Computed values

Compound, Symmetry, Case, Method, Result, experiment
rhombohedral Ge1 Si6, "R3m, #160", +3% shear deformation between [11-20] and [1-100], DFT-PBE, theoretical band gap 0.26 eV, -
tetragonal Ba3 O9 Sn2 Ti1, "P4/mmm, #123", (100) plane strained biaxially by +0.8%, DFT-r2SCAN, electron effective mass 0.26 m_e, -
O8 Te2 Zr1, -, "two-dimensional (2D) nanosheet, keeping the ZrMo2O8 lattice", RPBE, electron affinity 5.80 eV, -
Mn8TlO13, R-3, -, PBE+U, formation energy -1.86 eV/atom, -
monoclinic Al3 Cu1 In2 O8, "Cm, #8", -, DFT-PBE, shortest distance from In to its first shell of neighbours 2.139 Å; longest distance from In to its first shell of neighbours 2.328 Å, -
ZrTaCN, R3m, -, LAK, density of states within about 0.2 eV of the Fermi level 0.298 states/eV per atom; mean Fermi velocity 7.338 10⁵ m/s, -
cubic Cu1 Li2 Sb1, "F-43m, #216", -, DFT-PBEsol, lattice constant a 6.254 Å; density 5.408 g/cm³; mean distance to the nearest neighbour 2.708 Å; shortest distance from Li to its first shell of neighbours 2.708 Å; longest distance from Li to its first shell of neighbours 2.708 Å, -
orthorhombic B2 In1 P3, "Fmm2, #42", -, r2SCAN+rVV10, formation energy 0.13 eV/atom, -
tetragonal Ba2 Ge1 O4, "I4/mmm, #139", -, DFT-PBE, density 6.284 g/cm³; mean distance to the nearest neighbour 2.184 Å; lattice constant a 4.064 Å; mean distance from the Ge site to its 6 nearest neighbours 1.987 Å, "Ba2 Ge1 O4 (orthorhombic, Pnma): density 5.71 g/cm³"
rhombohedral Al1 Au1 O2, "R-3m, #166", -, DFT (LDA), bulk modulus 209 GPa, -
cubic Ga1 O3 Sc1, "Pm-3m, #221", -, DFT-PBEsol, shear modulus (Hill average) 95.24 GPa; Young's modulus (Hill average) 246.7 GPa; elastic constant C11 369.6 GPa; elastic constant C12 116.0 GPa; elastic constant C44 78.55 GPa, -
CdCo5O6, P3m1, at 8 GPa, vdW-DF-C09, theoretical band gap 0.00 eV, -